Simulation summary

We ran r²SCAN on a Zn atom (bonded to 5 O; to 4 O without the defect; 3.85 Å from the defect) at an O vacancy (charge +2; the missing O was bonded to 1 In, 1 Ga and 2 Zn; nearest metals Zn at 1.5 Å, Ga at 2.3 Å, In at 2.4 Å, Ga at 3.2 Å and Zn at 3.3 Å) in a-InGaZnO₄ at a low density of 5.53 g/cm³ (remark: not checked against measurements; a learned potential made the glass; without the cell's charged background, about 0.2 eV higher per unit of positive charge; with the core hole its sign may differ) and found that its Zn 1s binding energy shift in the initial-state approximation, relative to the Zn mean in the pristine film is 0.18 eV and its defect-induced initial-state shift in the Zn 1s binding energy of the same atom is 0.18 eV.